Calculated properties

Compound & System & Functional & Remark & Result \\
\hline
gaseous Te(SiH3)Cl & name: chloro(silyl)tellurium & r2SCAN-D4//ωB97X-D3(BJ) & not checked against measurements & IP_vert 8.51 eV; adiabatic ionization energy 8.35 eV; E(neutral) − E(anion) with both at the neutral equilibrium geometry 0.93 eV; EA_adiab 2.02 eV; first VDE of the corresponding monoanion 3.03 eV \\
gaseous GeHF & name: fluorogermylene & B2GP-PLYP-D3(BJ)//ωB97X-D3(BJ) & - & IP_vert 9.90 eV \\
gaseous GaCl3(NMe3) & name: trichloro(trimethylamine)gallium & ωB97M-V//ωB97X-D3(BJ) & not checked against measurements & IP_vert 10.85 eV; adiabatic ionization energy (AIE) with the cation as a loose complex of fragments 9.09 eV; EA_adiab 0.51 eV; first VDE of the corresponding monoanion 2.13 eV \\
gaseous i-C3F7 & name: heptafluoroisopropyl radical & ωB97M-V//ωB97X-D3(BJ) & not checked against measurements & IP_vert 10.76 eV; E(neutral) − E(anion) with both at the neutral equilibrium geometry 1.60 eV; first VDE of the corresponding monoanion 3.39 eV \\
gaseous WCl3(OH) & name: trichloro(hydroxo)tungsten & PBE0-D3(BJ)//ωB97X-D3(BJ) & not checked against measurements & IP_vert 8.05 eV; adiabatic ionization energy 7.62 eV; E(neutral) − E(anion) with both at the neutral equilibrium geometry 1.11 eV; EA_adiab 2.00 eV; first VDE of the corresponding monoanion 2.92 eV \\
gaseous SiHMe(OEt)2 & name: diethoxy(methyl)silane (DEMS) & B2GP-PLYP-D3(BJ)//ωB97X-D3(BJ) & not checked against measurements & IP_vert 10.36 eV; adiabatic ionization energy 9.34 eV \\
gaseous RhCp(C2Me2) & name: (2-butyne)(cyclopentadienyl)rhodium & PBE0-D3(BJ)//ωB97X-D3(BJ) & not checked against measurements & IP_vert 7.49 eV; adiabatic ionization energy 6.86 eV; E(neutral) − E(anion) with both at the neutral equilibrium geometry 0.26 eV; EA_adiab 0.60 eV; first VDE of the corresponding monoanion 0.88 eV \\
gaseous GaH2(OiPr) & name: dihydrido(isopropoxo)gallium & B2GP-PLYP-D3(BJ)//ωB97X-D3(BJ) & not checked against measurements & IP_vert 10.00 eV; adiabatic ionization energy 9.21 eV; EA_adiab 0.19 eV; first VDE of the corresponding monoanion 1.08 eV \\
gaseous SiEt3Cl & name: chlorotriethylsilane & B2GP-PLYP-D3(BJ)//ωB97X-D3(BJ) & not checked against measurements & IP_vert 9.89 eV; adiabatic ionization energy 9.06 eV \\
gaseous Mo(CF3)F5 & name: pentafluoro(trifluoromethyl)molybdenum & r2SCAN-D4//ωB97X-D3(BJ) & not checked against measurements & IP_vert 11.56 eV; adiabatic IE with rearrangement upon ionization 8.69 eV; E(neutral) − E(anion) with both at the neutral equilibrium geometry 2.94 eV; EA_adiab 3.80 eV; first VDE of the corresponding monoanion 4.44 eV \\
gaseous BF(OH) & name: fluoro(hydroxo)boron & PBE0-D3(BJ)//ωB97X-D3(BJ) & not checked against measurements & IP_vert 9.47 eV; adiabatic ionization energy 7.72 eV; E(neutral) − E(anion) with both at the neutral equilibrium geometry 0.34 eV; EA_adiab 0.61 eV; first VDE of the corresponding monoanion 0.98 eV \\
gaseous PtMe2(cod) & name: (1,5-cyclooctadiene)dimethylplatinum & B2GP-PLYP-D3(BJ)//ωB97X-D3(BJ) & not checked against measurements & IP_vert 7.98 eV; adiabatic ionization energy 7.67 eV \\
gaseous TeO & name: tellurium monoxide & B2GP-PLYP-D3(BJ)//ωB97X-D3(BJ) & not checked against measurements & IP_vert 9.05 eV; adiabatic ionization energy 9.15 eV; E(neutral) − E(anion) with both at the neutral equilibrium geometry 1.44 eV; first VDE of the corresponding monoanion 1.52 eV \\
gaseous ZnO & name: zinc monoxide & ωB97M-V//ωB97X-D3(BJ) & not checked against measurements; spin-contaminated; not a one-electron transition, so may not be a spectrum's first strong band; the neutral has a lower form & IP_vert 8.91 eV \\
gaseous HMe-amd & name: N,N'-dimethylacetamidine & r2SCAN-D4//ωB97X-D3(BJ) & this method's mean absolute error is over its lab check's limit & IP_vert 8.00 eV \\
gaseous SO(OH)2 & name: sulfurous acid & r2SCAN-D4//ωB97X-D3(BJ) & this method's mean absolute error is over its lab check's limit & IP_vert 10.83 eV \\